CaRh3O6 (P21/m) by r2SCAN => d_NN(Rh–O) 1.92 Å, d_NN(Ca–O) 2.40 Å
SrAu4Sb (F-43m) by r2SCAN => nearest-neighbour spacing d(Au–Au) 2.84 Å, d_NN(Au–Sb) 3.33 Å, d_NN(Sr–Au) 3.33 Å
Ta4Ru (I4/m) by r2SCAN => d_NN(Ta–Ru) 2.77 Å
Ti5Ga2Sb (I4/mcm) by r2SCAN => nearest-neighbour spacing d(Ga–Ga) 2.64 Å, d_NN(Ti–Ga) 2.65 Å, d_NN(Ti–Sb) 2.82 Å
ordered Hg0.5Cd0.5Br2 (P-4m2) by r²SCAN+rVV10 => d_NN(Cd–Br) 2.61 Å, d_NN(Hg–Br) 2.64 Å
Fe7Ir (P4/mmm) by r2SCAN => nearest-neighbour spacing d(Fe–Fe) 2.49 Å, d_NN(Fe–Ir) 2.53 Å
HfCuAl (P-6m2) by r2SCAN => d_NN(Cu–Al) 2.45 Å, d_NN(Hf–Cu) 2.89 Å, d_NN(Hf–Al) 2.90 Å
La3Ni4Ge2Si2 (Immm) by r2SCAN => d_NN(Ni–Si) 2.34 Å, d_NN(Ni–Ge) 2.39 Å, d_NN(La–Ni) 3.10 Å, d_NN(La–Ge) 3.12 Å
Rb5PaO5 (C2/c) by r2SCAN => d_NN(Pa–O) 2.13 Å, d_NN(Rb–O) 2.74 Å
LiGaCr4Se8 (F-43m) by r2SCAN => d_NN(Ga–Se) 2.45 Å, d_NN(Li–Se) 2.48 Å, d_NN(Cr–Se) 2.49 Å
MnRuZn2 (I4/mmm) by r2SCAN => d_NN(Mn–Ru) 2.68 Å, nearest-neighbour spacing d(Zn–Zn) 2.68 Å
C12H16N4NiO4S (C2/c) by r²SCAN+rVV10 => d_NN(N–H) 1.02 Å, d_NN(H–C) 1.08 Å, nearest-neighbour spacing d(C–C) 1.39 Å, d_NN(O–S) 1.48 Å, d_NN(N–Ni) 2.08 Å
Ni2CoV2O8 (Cmce) by r²SCAN+U => d_NN(V–O) 1.70 Å, d_NN(Ni–O) 2.01 Å, d_NN(Co–O) 2.05 Å
C6H4Ag2N8 (Pna21) by r²SCAN+rVV10 => d_NN(C–H) 1.08 Å, nearest-neighbour spacing d(N–N) 1.17 Å, d_NN(C–N) 1.34 Å, nearest-neighbour spacing d(C–C) 1.38 Å, d_NN(Ag–N) 2.19 Å
Ba3In2Sn3 (Cmcm) by r2SCAN => d_NN(In–Sn) 2.99 Å, d_NN(Ba–Sn) 3.44 Å, d_NN(Ba–In) 3.59 Å
Ba2AgIrO6 (Fm-3m) by r2SCAN => d_NN(Ir–O) 1.93 Å, d_NN(Ag–O) 2.23 Å, d_NN(Ba–O) 2.95 Å